Calculated properties

the reaction Ni(CH3CH(CH3)NC(CH3)NC(CH3)CH3)(iPr-amd)* → Ni(iPr-amd)* + CH3CH(CH3)NC(CH3)NC(CH3)CH3* on Al-terminated Ni2Al3(10-11), iPr-amd: N,N'-diisopropylacetamidinate | rev-vdW-DF2 (remark: the saddle has no imaginary mode on a rigid slab) | Ni–N distance in the transition state, breaking bond 2.31 Å | Q_ads^TS (Bader, net) -3.65 e | zero-point vibrational energy correction to the forward reaction barrier -0.01 eV
reaction Ni(tmeda)Cl2* → NiCl2* + tmeda* on Al/Ni-terminated NiAl(110) precovered with 7.3 CH3 per nm², 1.64 nm² cell, tmeda: tetramethylethylenediamine | rev-vdW-DF2 (remark: DFT didn't follow the whole path) | Ni–N distance in the transition state, breaking bond 2.22 Å | absolute value of the transition-state imaginary frequency, frozen slab 30 1/cm | Q_ads^TS (Bader, net) -0.73 e | zero-point vibrational energy correction to the forward reaction barrier -0.03 eV